Crystal	Symmetry	System	Method	Remark	Result
orthorhombic ordered Si1.5Ge0.5C	C2221, orthorhombic	-	LDA	doubtful: it includes the strain energy of another functional's geometry	E_form 0.2 eV/atom
CdGeAs2	-	(110) film, about 8 Å thick (on the ordered crystal's own axes)	HSEsol	-	theoretical lowest direct bandgap 1.404 eV